| crystal | symmetry | system | theory | remark | magnetic moment per atom [μ_B/atom] |
|---|---|---|---|---|---|
| cubic magnesium manganese fluoride (MgMnF<sub>6</sub>) | No. 225 | ↑↑↓↓ | PBEsol+U | - | 0.0 |
| NpC6 | P4/mmm | - | PBEsol+SOC | not the ground state | 0.0 |
| tetragonal VNaCs<sub>2</sub>ClF<sub>5</sub> | No. 107 | - | GGA-PBEsol | - | 0.2 |
| rhombohedral plutonium oxide (PuO) | No. 166 | uniaxially strained by +0.8% along [1-100] | GGA-PBEsol | - | 0.0 |
| Hf4VS9Te | P3m1 | on the lattice of Hf4ZrS9Te | rev-vdW-DF2 | - | 0.1 |
| tetragonal Sc<sub>3</sub>Cu<sub>4</sub> intermetallic | No. 139 | (001)-plane biaxial strain: +1.6% | GAM | - | 0.1 |
| triclinic C<sub>32</sub>H<sub>22</sub>CuN<sub>8</sub>O<sub>4</sub>S<sub>4</sub> | No. 1 | at a pressure of 2 GPa | PBEsol+D3(BJ) | - | 0.0 |
| cubic Co<sub>7</sub>Al intermetallic | No. 225 | (001)-plane biaxial strain: +1.6% | r2SCAN meta-GGA | - | 1.5 |
| rhombohedral Cr<sub>2</sub>MnSiSe<sub>6</sub> | No. 146 | (0001)-plane biaxial strain: +1% | MS-PBEl | - | 1.1 |
| tetragonal CrMnPt<sub>6</sub> intermetallic | No. 123 | (110)-plane biaxial strain: -1% | r2SCAN-L | - | 0.9 |
| Er2CF2 | P-3m1 | - | PBEsol+SOC | - | 1.1 |
| BaSrCrNbO6 | F-43m | spins ferromagnetic | PBEsol+SOC | - | 0.3 |